DFT results

crystal & symmetry & method & remark & result \\
\hline
NaSr$_{2}$GdSn$_{12}$O$_{16}$ & Pm & r2SCAN & the magnetic order is undecided & highest magnetic moment on any atom 6.89 μB; saturation magnetic polarisation J$_{s}$ 0.14 T; energy of the lowest non-ferromagnetic order relative to the ferromagnetic state 0.0 meV per magnetic atom \\
UCoC$_{2}$ & P4/nmm & r2SCAN & - & highest magnetic moment on any atom 1.01 μB; saturation magnetic polarisation J$_{s}$ 0.00 T; magnitude of the spin polarization at the Fermi level 0.00 %; energy of the lowest non-ferromagnetic order relative to the ferromagnetic state -39 meV per magnetic atom \\
Ti$_{2}$V$_{3}$Ru$_{2}$Cd$_{3}$ & P4/mmm & r2SCAN & the magnetic order is undecided & highest magnetic moment on any atom 0.36 μB; saturation magnetic polarisation J$_{s}$ 0.00 T; magnitude of the spin polarization at the Fermi level 0.00 %; energy of the lowest non-ferromagnetic order relative to the ferromagnetic state -1 meV per magnetic atom \\
Ba3IrO6 & P21/c & r2SCAN & - & highest magnetic moment on any atom 1.21 μB; saturation magnetic polarisation J$_{s}$ 0.00 T; energy of the lowest non-ferromagnetic order relative to the ferromagnetic state -16 meV per magnetic atom \\